The (100) surface of Ag1 Hg1 Rb1 Te2 (C2/m) (6.9 Å thick film) was studied in DFT-LDA, where its electron affinity equals 3.5 eV.
The (10-11) surface of CaSnO3 (R-3) (13.6 Å film) was studied in GGA-PBEsol, where its electron affinity equals 3.0 eV.
Within optB86b-vdW, the (001) surface of SiGe (P4122) (12.5 Å film, hydrogen-capped) is found to have an electron affinity of 3.9 eV.
Within r2SCAN meta-GGA, the (110) surface of K1 Se3 Tl1 (Cmc21) (18.0 Å thick film) is found to have an electron affinity of 4.0 eV.
The (100) surface of ordered In0.6Ga0.4P0.2Sb0.8 (Imm2) (8.8 Å thick film) was studied in r2SCAN meta-GGA, where its electron affinity equals 4.0 eV.
Within r2SCAN meta-GGA, a sheet of Mo2SSe2Te (remark: doubtful) is found to have an electron affinity of 4.2 eV.
The (001) surface of Ca1 P1 Zn1 (C2/m) (12.5 Å thick film) was studied in r2SCAN meta-GGA, where its electron affinity equals 1.9 eV.
Within r2SCAN meta-GGA, the (001) surface of As1 Cd1 Na1 (Pnma) (16.0 Å thick film) is found to have an electron affinity of 3.1 eV.